First-principles data

| compound | symmetry | theory | result |
|---|---|---|---|
| F3 Mg1 Na1 | Pm3̄m, #221 | r2SCAN | bulk over shear modulus 1.64; longitudinal sound speed 6.98 km/s; transverse sound speed 4.05 km/s; mean sound speed 4.50 km/s; Debye temperature 589 K; minimum lattice thermal conductivity 1.6 W/(m K) |
| Ac3 Ge1 Zn1 | C2/m, #12 | r2SCAN | magnetisation 0.045 T |
| Ba2 O6 Pb1 Pu1 | Fm3̄m, #225 | r2SCAN+U | nearest neighbours (Pb–O) 2.16 Å; nearest neighbours (Pu–O) 2.19 Å; nearest neighbours (Ba–O) 3.08 Å |
| Co1 Hf1 Si2 Zr1 | C2/m, #12 | r2SCAN | electrons per atom (filled shells, Hf 5d) 3.2; band centre from the Fermi level (filled shells, Hf 5d) -2.94 eV; electrons per atom (filled shells, Zr 4d) 3.2; band centre from the Fermi level (filled shells, Zr 4d) -2.09 eV; electrons per atom (filled shells, Co 3d) 7.9; band centre from the Fermi level (filled shells, Co 3d) -2.30 eV |